SnF4(001) facet, ligand transfer F* + TiCl4 → Cl* + TiFCl3, which hands Cl to a top Sn atom (originally bonded to 6 F), periodic surface cell, 1.65 nm² in area by r2SCAN+rVV10 -> product-state length of the new Cl-Sn bond 2.27 Å